First-principles data

r²SCAN run on rhombohedral Ba6PdPtAu2 intermetallic (R3, rhombohedral) finished: resistivity times mean free path along worst axis = 66.0 ×10⁻¹⁶ Ω m²